{"compound": "W2C", "space_group": "P-31m", "system": "interstitial Na", "method": "r2SCAN", "Bader charge of Na [e]": 0.70, "magnetic moment of Na [μB]": 0, "relaxation volume [Å³]": 12.8, "shortest Na-C distance [Å]": 2.31, "shortest Na-W distance [Å]": 2.43}
{"compound": "an extra Na atom in amorphous W64B20N16", "system": "relaxed from the largest voids, mean over sites", "method": "r2SCAN", "remark": "a learned potential made the glass", "Bader charge of Na (at rest) [e]": 0.77, "Bader volume of Na (at rest) [Å³]": 6.0, "magnetic moment of Na (at rest) [μB]": 0, "distance from Na to its nearest atom (at rest) [Å]": 2.12}
{"compound": "substitutional Na on the W site in amorphous WSi₂", "system": "mean of the per-site values", "method": "r2SCAN", "remark": "a learned potential made the glass", "Bader charge of Na [e]": 0.77, "Bader volume of Na [Å³]": 7.0, "magnetic moment of Na [μB]": 0, "distance from Na to its nearest atom [Å]": 2.62}
{"compound": "an extra Na atom in amorphous Ru46W28N26", "system": "relaxed from the largest voids, mean over sites", "method": "r2SCAN", "remark": "a learned potential made the glass", "Bader charge of Na (at rest) [e]": 0.79, "Bader volume of Na (at rest) [Å³]": 6.5, "magnetic moment of Na (at rest) [μB]": 0, "distance from Na to its nearest atom (at rest) [Å]": 2.21}